Task: estimate the DFT (r2SCAN) result for V3Mn4Ge [Pmmm, No. 47].
Answer: mean Bader effective charge Q_B of V 0.59 e, mean Bader effective charge Q_B of Mn -0.23 e and mean Bader effective charge Q_B of Ge -0.84 e